Calculated properties

[DFT-r2SCAN] Al on Ti's site in a stack of orthorhombic Hf0.5Zr0.5O2 between TiN(111) electrodes, in the electrode's outer plane at interface 1, at a site bonded to 3 N + 1 O + 1 Zr, 6.3×10¹³ per cm² (remark: one site in one model; includes another atom's leaving its site): minimum bond length at the Al atom (Al–N bond) = 1.98 angstrom